the (11-20) CoO3Y surface (R-3c) (8.0 Å thick film) was studied in PBEsol, where its mean distance to the nearest neighbour equals 1.937 Å, its distance between the film's outermost nuclei equals 7.274 Å and its shortest distance between two atoms equals 1.822 Å.

AlIn2Sb3 (P3m1) was studied in PBEsol, where its formation energy equals -0.07 eV/atom.

Within PBE, the (11-20) PbSb2O6-type CaO6Sb2 surface (8.0 Å thick film) is found to have a surface energy of 1.20 J/m2.

Iron at the molybdenum position (Fe_Mo) in gamma-CMo (P-6m2) (5.56% Fe doping) was studied in PBE, where its density of states within about 0.4 eV of the Fermi level equals 0.239 states/eV per atom.

the (11-20) ordered ZnSe0.2Te0.8 surface (R3m) (6.4 Å thick film) was studied in PBEsol, where its calculated smallest direct gap equals 1.797 eV.

HfTiGeSi3 (C2) was studied in r²SCAN+SOC, where its density of states within about 0.4 eV of the Fermi level equals 0.312 states/eV per atom.

the (010) ordered Hf0.5ZrTi0.5N surface (Amm2) (15.4 Å thick film) was studied in PBE, where its surface energy equals 2.18 J/m2.

Within PBE, the (100) surface of Hf4PdCd (C2/m) (11.8 Å film) is found to have a mean distance to the nearest neighbour of 2.935 Å, a distance between the film's outermost nuclei of 9.605 Å and a shortest distance between two atoms of 2.890 Å.

A neutral H interstitial in HfZrN2 (P-1) (32-atom cell, from the pure elements) was studied in rev-vdW-DF2 (remark: doubtful: it includes the strain energy of another functional's geometry), where its formation energy equals 1.20 eV.

the (010) As4Sr3 surface (Fdd2) (8.9 Å thick film) was studied in SCAN, where its electron affinity equals 2.52 eV.

A 2D form of Sb2Se2Te (+1.5% in-plane biaxial strain) was studied in PBE (remark: doubtful), where its ionization energy equals 5.11 eV.

Within SevenNet-0 (machine-learned potential), AlBiV (P3_112) is found to have an elastic constant C44 of 8.68 GPa.